compound	case	theory	remark	result
non-crystalline Ga-Zn oxide of metal composition Ga:Zn = 2:1	O atom (bonded to 3 Ga; to 2 Ga and 2 Zn without the defect; 1.74 Å from the defect) at an O vacancy (charge +2; the missing O was bonded to 3 Ga; nearest metals Ga at 2.0 Å, Ga at 2.5 Å, Ga at 3.1 Å, Ga at 3.5 Å and Ga at 3.5 Å)	HSE06 on r²SCAN geometries	such values missed their lab check; a learned potential made the glass	¹⁷O QCC (C_Q) 5.36 MHz
amorphous InGaZnO4 (cooled at 3 K/ps)	O atom (bonded to 2 In and 2 Ga at 1.88 to 2.35 Å), defect-free, quenched sample 6	LAK on r²SCAN geometries	such values missed their lab check; a learned potential made the glass	¹⁷O QCC (C_Q) 2.46 MHz
non-crystalline In-Ga oxide of metal composition In:Ga = 1:5	O atom (bonded to 3 Ga; 3.25 Å from the defect) at an O vacancy holding one H (charge +1; as H on metal; the missing O was bonded to 3 Ga; nearest metals Ga at 1.7 Å, Ga at 2.1 Å, Ga at 2.2 Å, Ga at 3.4 Å and Ga at 3.6 Å)	HSE06 on r²SCAN geometries	such values missed their lab check; a learned potential made the glass; the structure isn't a minimum in HSE06	¹⁷O QCC (C_Q) -3.85 MHz
non-crystalline Ga-Zn oxide of metal composition Ga:Zn = 5:1	O atom (bonded to 3 Ga; 3.33 Å from the defect) at interstitial H (charge -1; as a hydroxyl; nearest metals Ga at 2.4 Å, Zn at 2.5 Å, Zn at 2.5 Å, Ga at 2.6 Å and Ga at 2.7 Å)	HSE06 on r²SCAN geometries	such values missed their lab check; a learned potential made the glass; metals trap two of the electrons; includes a lasting rearrangement of the glass	¹⁷O QCC (C_Q) 6.67 MHz
amorphous In-Ga-Zn oxide (In:Ga:Zn = 1:4:1)	O atom (bonded to 1 In, 1 Ga and 1 Zn; 1.77 Å from the defect) at interstitial H (charge -1; as a hydroxyl; nearest metals Ga at 2.3 Å, Zn at 2.6 Å, Ga at 2.6 Å, In at 2.8 Å and Zn at 2.9 Å)	LAK on r²SCAN geometries	such values missed their lab check; a learned potential made the glass; metals trap two of the electrons, and in HSE06 such forms are almost never as stable as charge +1; includes a lasting rearrangement of the glass	¹⁷O QCC (C_Q) -3.21 MHz
amorphous-phase In2O3	O atom (bonded to 3 In; 3.58 Å from the defect) at an O vacancy with one H 2.8 Å away (charge -1; as H on metal; the missing O was bonded to 4 In; the metals nearest to the vacant site are In at 1.8 Å, In at 2.1 Å, In at 2.1 Å, In at 2.6 Å and In at 3.7 Å)	r2SCAN	such values missed their lab check; a learned potential made the glass; it may ionize in a larger cell; metals trap two of the electrons, and in HSE06 such forms are almost never as stable as charge +1	¹⁷O QCC (C_Q) 5.72 MHz; EFG tensor asymmetry 0.64
non-crystalline Ga-Zn oxide of metal composition Ga:Zn = 1:1	O atom (bonded to 1 Ga and 2 Zn at 1.82 to 1.95 Å) (the 2nd highest in coupling of 3 such), quenched, defect-free, sample ID 5	r²SCAN with semicore states	such values missed their lab check; a learned potential made the glass	¹⁷O QCC (C_Q) 4.47 MHz
amorphous In-Ga-Zn-O (In:Ga:Zn = 2:1:3)	O atom (bonded to 1 In and 2 Zn at 1.89 to 2.07 Å), quenched, defect-free, sample ID 5	LAK on r²SCAN geometries	such values missed their lab check; a learned potential made the glass	¹⁷O QCC (C_Q) 3.72 MHz
non-crystalline In-Zn oxide of metal composition In:Zn = 5:1	O atom (bonded to 4 In at 2.09 to 2.39 Å) (the higher in coupling of 2 such), quenched, defect-free, sample ID 3	LAK on r²SCAN geometries	such values missed their lab check; a learned potential made the glass	¹⁷O QCC (C_Q) 2.22 MHz
amorphous In-Ga oxide (In:Ga = 1:2)	O atom (bonded to 1 In and 2 Ga; 3.89 Å from the defect) at an O vacancy holding one H (charge -1; as H on metal; the missing O was bonded to 3 Ga; nearest metals Ga at 1.9 Å, Ga at 2.1 Å, Ga at 2.4 Å, Ga at 2.7 Å and Ga at 3.4 Å)	r2SCAN	such values missed their lab check; a learned potential made the glass; it may ionize in a larger cell; metals trap two of the electrons, and in HSE06 such forms are almost never as stable as charge +1	¹⁷O QCC (C_Q) 5.15 MHz; EFG tensor asymmetry 0.11
amorphous In-Ga-Zn-O (In:Ga:Zn = 1:3:2)	O atom (bonded to 2 Ga and 1 Zn; 3.43 Å from the defect) at an O vacancy holding one H (charge -1; as H on metal; the missing O was bonded to 2 In, 1 Ga and 1 Zn; nearest metals Ga at 2.1 Å, In at 2.2 Å, Zn at 2.2 Å, In at 2.4 Å and Zn at 3.2 Å)	r2SCAN	such values missed their lab check; a learned potential made the glass; it may ionize in a larger cell; metals trap two of the electrons, and in HSE06 such forms are almost never as stable as charge +1; the sign means little, as η is near 1	¹⁷O QCC (C_Q) 2.99 MHz; EFG tensor asymmetry 0.97
non-crystalline In-Zn oxide of metal composition In:Zn = 2:1	O atom (bonded to 2 In and 2 Zn; 3.70 Å from the defect) at interstitial H (charge +1; as a hydroxyl; nearest metals Zn at 2.4 Å, Zn at 2.5 Å, In at 2.6 Å, Zn at 2.6 Å and Zn at 3.0 Å)	LAK on r²SCAN geometries	such values missed their lab check; a learned potential made the glass	¹⁷O QCC (C_Q) -2.54 MHz
non-crystalline Ga-Zn oxide of metal composition Ga:Zn = 1:2	O atom (bonded to 2 Ga and 1 Zn; 3.57 Å from the defect) at interstitial H (charge -1; as H on metal; nearest metals Zn at 1.6 Å, Ga at 2.9 Å, Zn at 3.0 Å, Zn at 3.2 Å and Ga at 3.4 Å)	LAK on r²SCAN geometries	such values missed their lab check; a learned potential made the glass; usually not the lowest form at this charge	¹⁷O QCC (C_Q) 5.41 MHz
non-crystalline In-Zn oxide of metal composition In:Zn = 1:3	O atom (bonded to 2 In and 2 Zn at 1.93 to 2.44 Å), quenched, defect-free, sample ID 6	r²SCAN with semicore states	such values missed their lab check; a learned potential made the glass	¹⁷O QCC (C_Q) 3.57 MHz
amorphous In-Ga-Zn oxide (In:Ga:Zn = 3:1:1)	O atom (bonded to 3 In; 2.80 Å from the defect) at an O vacancy holding two H (charge 0; as two H on metals; the missing O was bonded to 1 In and 2 Ga; nearest metals Ga at 2.0 Å, Ga at 2.2 Å, In at 2.7 Å, In at 3.4 Å and In at 3.6 Å)	r2SCAN	such values missed their lab check; a learned potential made the glass	¹⁷O QCC (C_Q) 4.38 MHz; EFG tensor asymmetry 0.45
amorphous In-Ga-Zn-O (In:Ga:Zn = 1:1:4)	O atom (bonded to 4 Zn; 3.97 Å from the defect) at interstitial H (charge -1; as a hydroxyl; nearest metals Zn at 2.5 Å, Zn at 2.5 Å, Zn at 2.5 Å, Zn at 2.8 Å and Ga at 3.2 Å)	HSE06 on r²SCAN geometries	such values missed their lab check; a learned potential made the glass; it may ionize in a larger cell; metals trap two of the electrons, and in HSE06 such forms are almost never as stable as charge +1	¹⁷O QCC (C_Q) 3.96 MHz
amorphous In-Ga-Zn-O (In:Ga:Zn = 2:3:1)	O atom (bonded to 1 In and 2 Ga; 2.97 Å from the defect) at an O vacancy (charge +2; the missing O was bonded to 1 In and 2 Ga; nearest metals Ga at 2.4 Å, In at 2.5 Å, Ga at 3.4 Å, In at 3.4 Å and Ga at 3.4 Å)	LAK on r²SCAN geometries	such values missed their lab check; a learned potential made the glass; includes a lasting rearrangement of the glass	¹⁷O QCC (C_Q) 4.14 MHz
non-crystalline In-Zn oxide of metal composition In:Zn = 1:5	O atom (bonded to 4 Zn; 3.50 Å from the defect) at an O vacancy (charge +2; the missing O was bonded to 4 Zn; nearest metals Zn at 1.9 Å, Zn at 1.9 Å, Zn at 2.1 Å, Zn at 2.3 Å and Zn at 3.4 Å)	r2SCAN	such values missed their lab check; a learned potential made the glass; includes a lasting rearrangement of the glass	¹⁷O QCC (C_Q) -2.24 MHz; EFG tensor asymmetry 0.42
amorphous In-Ga-Zn-O (In:Ga:Zn = 1:3:6)	O atom (bonded to 1 Ga and 3 Zn at 1.87 to 2.04 Å), quenched, defect-free, sample ID 7	LAK on r²SCAN geometries	such values missed their lab check; a learned potential made the glass	¹⁷O QCC (C_Q) -3.06 MHz
non-crystalline In-Ga oxide of metal composition In:Ga = 3:1	O atom (bonded to 2 In and 2 Ga; 3.67 Å from the defect) at interstitial H (charge +1; as a hydroxyl; nearest metals Ga at 2.5 Å, In at 2.6 Å, In at 2.9 Å, In at 3.0 Å and In at 3.1 Å)	r2SCAN	such values missed their lab check; a learned potential made the glass	¹⁷O QCC (C_Q) -2.77 MHz; EFG tensor asymmetry 0.86
non-crystalline In-Zn oxide of metal composition In:Zn = 1:1	O atom (bonded to 2 In and 1 Zn; 3.50 Å from the defect) at an O vacancy holding two H (charge +2; as one H on metal and a hydroxyl; the missing O was bonded to 3 In; nearest metals In at 1.9 Å, In at 2.3 Å, In at 2.7 Å, Zn at 3.3 Å and Zn at 3.4 Å)	LAK on r²SCAN geometries	such values missed their lab check; a learned potential made the glass; includes a lasting rearrangement of the glass	¹⁷O QCC (C_Q) 4.89 MHz
amorphous-phase Ga2O3	O atom (neighbours Ga at 1.92 Å (which has 4 O), Ga at 2.00 Å (4 O), Ga at 2.01 Å (5 O), Ga at 2.34 Å (5 O); 2.07 Å from the defect) at an O vacancy (charge +2; the missing O was bonded to 3 Ga; nearest metals Ga at 1.7 Å, Ga at 2.1 Å, Ga at 2.8 Å, Ga at 3.1 Å and Ga at 3.6 Å)	r2SCAN	such values missed their lab check; a learned potential made the glass; includes a lasting rearrangement of the glass	¹⁷O QCC (C_Q) -4.22 MHz; EFG tensor asymmetry 0.79
amorphous In-Ga-Zn-O (In:Ga:Zn = 10:1:1)	O atom (bonded to 3 In and 1 Zn; 3.45 Å from the defect) at an O vacancy holding two H (charge +2; as one H on metal and a hydroxyl; the missing O was bonded to 2 In and 1 Ga; nearest metals Ga at 1.8 Å, In at 2.0 Å, In at 2.3 Å, In at 3.2 Å and In at 3.5 Å)	HSE06 on r²SCAN geometries	such values missed their lab check; a learned potential made the glass; the sign means little, as η is near 1	¹⁷O QCC (C_Q) 2.45 MHz
amorphous In-Ga-Zn-O (In:Ga:Zn = 3:2:1)	O atom (bonded to 3 In; 2.97 Å from the defect) at an O vacancy (charge 0; the missing O was bonded to 1 In, 1 Ga and 1 Zn; nearest metals Zn at 1.5 Å, Ga at 1.7 Å, In at 2.5 Å, In at 3.1 Å and Ga at 3.4 Å)	LAK on r²SCAN geometries	such values missed their lab check; a learned potential made the glass	¹⁷O QCC (C_Q) 5.22 MHz
non-crystalline In-Ga oxide of metal composition In:Ga = 2:1	O atom (of a hydroxyl; neighbours In at 2.13 Å (which has 5 O), In at 2.14 Å (6 O); H at 0.977 Å; 0.98 Å from the defect) at interstitial H (charge +1; as a hydroxyl; nearest metals In at 2.6 Å, In at 2.8 Å, In at 2.8 Å, Ga at 3.3 Å and In at 3.6 Å)	HSE06 on r²SCAN geometries	such values missed their lab check; a learned potential made the glass	¹⁷O QCC (C_Q) 7.50 MHz; EFG tensor asymmetry 0.54
amorphous In-Ga oxide (In:Ga = 1:1)	O atom (bonded to 1 In and 2 Ga; 2.96 Å from the defect) at an O vacancy holding one H (charge -1; as H on metal; the missing O was bonded to 3 In and 1 Ga; nearest metals Ga at 1.9 Å, In at 2.4 Å, In at 2.6 Å, In at 2.7 Å and In at 3.1 Å)	r2SCAN	such values missed their lab check; a learned potential made the glass; it may ionize in a larger cell; metals trap two of the electrons, and in HSE06 such forms are almost never as stable as charge +1; includes a lasting rearrangement of the glass	¹⁷O QCC (C_Q) 4.64 MHz; EFG tensor asymmetry 0.79
amorphous Ga-Zn oxide (Ga:Zn = 1:5)	O atom (bonded to 2 Ga and 1 Zn at 1.83 to 2.01 Å), defect-free, quenched sample 3	LAK on r²SCAN geometries	such values missed their lab check; a learned potential made the glass	¹⁷O QCC (C_Q) 4.74 MHz
amorphous In-Ga-Zn-O (In:Ga:Zn = 4:1:1)	O atom (bonded to 2 In, 1 Ga and 1 Zn; 3.46 Å from the defect) at an O vacancy (charge +2; the missing O was bonded to 2 In and 1 Ga; nearest metals In at 2.3 Å, Ga at 2.6 Å, In at 2.8 Å, Zn at 3.0 Å and In at 3.8 Å)	HSE06 on r²SCAN geometries	such values missed their lab check; a learned potential made the glass	¹⁷O QCC (C_Q) 2.08 MHz
amorphous In-Ga-Zn oxide (In:Ga:Zn = 2:1:2)	O atom (bonded to 1 In and 2 Ga; 2.26 Å from the defect) at interstitial H (charge -1; as a hydroxyl; nearest metals Ga at 2.3 Å, Ga at 2.5 Å, Ga at 2.6 Å, Zn at 2.6 Å and In at 2.6 Å)	r2SCAN	such values missed their lab check; a learned potential made the glass; metals trap two of the electrons, and in HSE06 such forms are almost never as stable as charge +1; includes a lasting rearrangement of the glass	¹⁷O QCC (C_Q) 6.22 MHz; EFG tensor asymmetry 0.20
non-crystalline In-Zn oxide of metal composition In:Zn = 1:2	O atom (bonded to 1 In and 3 Zn; 3.30 Å from the defect) at interstitial H (charge -1; as a hydroxyl; nearest metals Zn at 2.2 Å, Zn at 2.2 Å, Zn at 2.6 Å, In at 2.7 Å and In at 2.9 Å)	r2SCAN	such values missed their lab check; a learned potential made the glass; it may ionize in a larger cell; metals trap two of the electrons, and in HSE06 such forms are almost never as stable as charge +1	¹⁷O QCC (C_Q) -1.46 MHz; EFG tensor asymmetry 0.38
amorphous In-Ga-Zn-O (In:Ga:Zn = 5:1:3)	O atom (bonded to 2 In and 1 Zn; to 2 In and 2 Zn without the defect; 2.77 Å from the defect) at interstitial H (charge +1; as a hydroxyl; nearest metals Zn at 2.4 Å, Zn at 2.5 Å, Zn at 2.5 Å, In at 2.6 Å and In at 2.7 Å)	LAK on r²SCAN geometries	such values missed their lab check; a learned potential made the glass; the structure isn't a minimum in HSE06; includes a lasting rearrangement of the glass	¹⁷O QCC (C_Q) 4.06 MHz
amorphous In-Ga-Zn-O (In:Ga:Zn = 2:1:1)	O atom (bonded to 3 In; 3.56 Å from the defect) at an O vacancy with one H 2.1 Å away (charge -1; as H on metal; the missing O was bonded to 2 Ga and 1 Zn; the metals nearest to the vacant site are Ga at 1.6 Å, Zn at 1.9 Å, Ga at 1.9 Å, Ga at 2.7 Å and Zn at 3.4 Å)	LAK on r²SCAN geometries	such values missed their lab check; a learned potential made the glass; it may ionize in a larger cell; metals trap two of the electrons, and in HSE06 such forms are almost never as stable as charge +1	¹⁷O QCC (C_Q) 3.36 MHz